Simulation summary

With SevenNet-0 (machine-learned potential), we obtain for B20-type manganese monogermanide (under biaxial strain of -2% in the (111) plane) an atomic volume of 13.2 Å3/atom. With PBEsol, we obtain for Mn2Pd3 [I4/mmm] (spins up-up-down) a calculated Eg of 0.00 eV. Calculations on Lu₅CuSe₆S₂ [R3m, no. 160] with PET-MAD-S 1.6 (machine-learned potential) yield a second-order elastic constant C44 of 11.08 GPa, a Hill-averaged Poisson ratio of 0.376, a polycrystalline longitudinal sound velocity of 3.484 km/s, a vt (polycrystal) of 1.552 km/s and a Debye temperature from elastic constants of 176.8 K. With r2SCAN+rVV10, we obtain for Si₇C₅Ge₂ [R3m, no. 160] (4 GPa) an atomic volume of 12.7 Å3/atom.